Calculated properties

[PBEsol ΔSCF on HSE06 geometries] coherent Si0.5Ge0.5/Si(001) heterostructure with Si0.5Ge0.5 strained to the substrate, Ge atom (bonded to 2 Si at 2.41 to 2.53 Å and 1 Ge at 2.45 Å; 2.1 Å from the defect's centre; 6.3 Å into the Si0.5Ge0.5 from the interface) at a Ge vacancy (charge 0; 7.8 Å into the Si0.5Ge0.5 from the interface) in a stack (remark: atoms' shifts narrowly missed their lab check; one small model of the interface): Ge 2p core-level shift relative to the same atom in the defect-free structure = -0.25 eV, initial-state Ge 2p binding energy shift relative to the same atom in the defect-free structure = 0.03 eV, final-state (screening) contribution to the Ge 2p binding energy shift relative to the same atom in the defect-free structure = -0.28 eV
[HSE06 ΔSCF] Ge(001)–GeO2 interface, Ge atom (bonded to 1 O at 1.80 Å and 2 Ge at 2.59 to 2.62 Å; 0.0 Å from the defect's centre; 0.3 Å into the Ge from the interface) at a Ge dangling bond (backed by two Ge and one O) (charge -1; 0.3 Å into the Ge from the interface) in a stack (remark: atoms' shifts narrowly missed their lab check; one small model of the interface): Ge 2p core-level shift relative to the same atom in the defect-free structure = -1.04 eV
[r2SCAN ΔSCF on HSE06 geometries] HfO2 on Ge(001), Ge atom (bonded to 1 P at 2.40 Å and 3 Ge at 2.44 to 2.47 Å; bonded to the added P; 1.9 Å into the Ge from the interface) at a Ge dangling bond (backed by two Ge and one O) with P in place of the Ge (charge 0; 0.3 Å into the Ge from the interface) in a stack (remark: atoms' shifts narrowly missed their lab check; one small model of the interface; includes a wider rearrangement of the stack): Ge 2p binding energy shift with respect to the average in the interior of defect-free germanium = -0.07 eV